rev-vdW-DF2 predicts that the reaction O2* → 2 O* on Rh(211) precovered with 16.9 O per nm² (1.07 nm² cell) (remark: the layer has a lower arrangement that the search missed; the surface itself rearranges; may include a further rebuilding of the surface; the layer is metastable) has a r‡(O–O), breaking bond of 1.75 Å, an imaginary frequency of the transition state (magnitude, rigid slab) of 475 cm^-1, a Bader charge on the adsorbate in the transition state (net) of -0.96 e and a ΔZPE‡ (forward) of -0.06 eV.

rev-vdW-DF2 predicts that the reaction O2* → 2 O* on Pt(111) has a r‡(O–O), breaking bond of 2.05 Å, an imaginary frequency of the transition state (magnitude, rigid slab) of 40 cm^-1, a Bader charge on the adsorbate in the transition state (net) of -1.01 e and a ΔZPE‡ (forward) of -0.03 eV.

rev-vdW-DF2 predicts that bond scission in adsorbed H2O2 to give 2 OH* on Ir(111) has a r‡(O–O), breaking bond of 1.58 Å, an imaginary frequency of the transition state (magnitude, rigid slab) of 266 cm^-1, a Bader charge on the adsorbate in the transition state (net) of -0.02 e and a ΔZPE‡ (forward) of -0.03 eV.